optB86b-vdW run on rhombohedral SnZrTiSe6 [R3, rhombohedral] (remark: doubtful: it includes the strain energy of another functional's geometry) finished: formation energy from the elements = -0.89 eV per atom
PET-MAD-S 1.6 (machine-learned potential) run on perovskite AlTi3C, +2.4% biaxial strain in (001), no Poisson relaxation finished: E_strain = 17.20 meV atom⁻¹, mean in-plane stress (negative in compression) = 7.594 GPa
DFT (PBEsol) run on AgScSO5 [C2/c] finished: lowest optical-branch frequency at the BZ center (negative for an imaginary mode) = -61.74 cm^-1, mean electronic dielectric constant ε∞ = 3.749, isotropically averaged refractive index n(λ → ∞) = 1.936
r2SCAN meta-GGA run on CsLi2F3 [I4/mmm] finished: lowest optical-branch frequency at the BZ center (negative for an imaginary mode) = 104.3 cm^-1, mean electronic dielectric constant ε∞ = 2.293, isotropically averaged refractive index n(λ → ∞) = 1.514, birefringence (ne − no) = -0.001
PET-OMat-S (machine-learned potential) run on tetragonal Ti5Rh4Pt [P4/mmm, tetragonal] (remark: without LO-TO splitting) finished: highest phonon wavenumber at q = 0 (without LO–TO splitting) = 266 cm^-1
r2SCAN meta-GGA run on tetragonal LiTi2Sb3 [P-4m2, tetragonal], same cell size and shape as Ti2ZnSb3 finished: average nearest-neighbor distance ⟨dNN⟩ = 2.786 Å, average Li-site bond length (8 nearest neighbors) = 2.823 Å
AM05 run on tetragonal ZnPd2Zr [I4/mmm, tetragonal] finished: volume per atom = 15.7 A^3/atom
r2SCAN meta-GGA run on WC-type NbN [P-6m2] (remark: without LO-TO splitting) finished: highest phonon wavenumber at q = 0 (without LO–TO splitting) = 535 cm^-1
r²SCAN+rVV10 run on Cd2MnCl6 [P-31m] finished: mass density = 3.787 g/cm^3, average nearest-neighbor distance ⟨dNN⟩ = 2.563 Å, cell length a = 6.541 Å, cell length c = 5.827 Å, average distance between Cl and its 3 nearest neighbours = 2.603 Å
PET-MAD-S 1.6 (machine-learned potential) run on IrPtCu6 [P4/mmm] finished: compression modulus = 170 GPa
SevenNet-l3i5 (machine-learned potential) run on In4BrCl3 [Cm] finished: formation energy from the elements = -0.84 eV per atom
PET-OMat-S (machine-learned potential) run on trigonal Al2Ga2N3P [P3m1, trigonal] finished: Hill-averaged shear modulus GH = 77.45 GPa, Young's modulus (Voigt–Reuss–Hill average) = 195.6 GPa, elastic stiffness coefficient c11 = 234.9 GPa, elastic stiffness coefficient c12 = 86.17 GPa, elastic stiffness coefficient c13 = 77.72 GPa, elastic stiffness coefficient c33 = 284.9 GPa
HSE06 hybrid DFT run on tetragonal LiNaSeO4 [I-4, tetragonal] finished: computed E_gap = 6.18 eV
DFT-LDA run on trigonal Mo2NbHfN4 [P3m1, trigonal] (remark: doubtful: the average over energy may be far from the value at the Fermi level itself, and can even change the other way) finished: near-Fermi-level density of states (DOS, window half-width ≈ 0.2 eV) = 0.496 states/eV per atom
HSE06 hybrid DFT run on monoclinic AlV [P21/m, monoclinic] (remark: doubtful: it includes the strain energy of another functional's geometry) finished: formation energy from the elements = -0.34 eV per atom
r²SCAN+SOC run on monoclinic LaAcAg2Se4 [P2/m, monoclinic] finished: formation energy from the elements = -1.44 eV per atom
HSE06+D3 run on rhombohedral H6S2IBr [R3m, rhombohedral] finished: highest phonon frequency at q = 0 for the cell used in the calculation = 2315 cm^-1, alloy formation enthalpy from the R3m parent compounds H3SBr and H3SI = 2.393 meV atom⁻¹
r2SCAN meta-GGA run on orthorhombic Rh4SrBaGe2As2 [Amm2, orthorhombic] finished: mass density = 7.447 g/cm^3, average nearest-neighbor distance ⟨dNN⟩ = 2.617 Å, cell length a = 5.794 Å, cell parameter along the b axis = 5.793 Å, cell length c = 12.38 Å, average distance between Ba and its 20 nearest neighbours = 3.666 Å
ωB97X run on orthorhombic Al2GaAs2Sb [Imm2, orthorhombic], +3.6% biaxial strain parallel to (010) finished: computed minimum direct band gap = 5.295 eV
GAM run on tetragonal GaLaLi2O4 [I-42m, tetragonal] finished: total (electronic + ionic) dielectric constant = 16.7
HSE06 hybrid DFT run on WTi3C4 [Amm2] finished: lowest optical-branch frequency at the BZ center (negative for an imaginary mode) = 131.4 cm^-1
vdW-DF run on tetragonal GaAlTl2S4 [I-42m, tetragonal] finished: volume per atom = 28.0 A^3/atom
HSEsol run on trigonal VInCaF6 [P312, trigonal] (remark: without LO-TO splitting) finished: highest phonon wavenumber at q = 0 (without LO–TO splitting) = 517 cm^-1
DFT (PBEsol) run on trigonal Hg2MgSSe2 [P3m1, trigonal] (remark: without LO-TO splitting) finished: highest phonon wavenumber at q = 0 (without LO–TO splitting) = 231 cm^-1